First-principles data

zinc-blende GaAs, arsenic–beryllium defect pair (As$_{Ga}$–Be$_{Ga}$), charge state -1, Cs symmetry
functional: PBEsol at r2SCAN's lattice
mean distance from Be to 4 As neighbours (for the defect's Be, 64-site cell, one k-point): 2.286 Å

zinc-blende AlAs, beryllium atom occupying an aluminum lattice site (Be$_{Al}$), T$_d$ configuration in charge state -1
functional: r²SCAN
mean distance from Be to 4 As neighbours (for the defect's Be, 64-site cell, one k-point): 2.315 Å
net spin moment: 0 μB